First-principles data

O_i in low-density a-InGaZnO4 (ρ = 4.75 g/cm³) (charge 0, as a peroxide ion, with O bonded to Ga at 1.94 Å, Zn at 2.21 Å, and O bonded to Ga at 2.05 Å, In at 2.21 Å) was studied in r2SCAN meta-GGA (remark: a learned potential made the glass), where its O-O bond length equals 1.488 Å, its highest harmonic wavenumber of the defect's atoms, with the host held equals 870 cm-1 and its mean Bader charge of that O equals -0.72 e.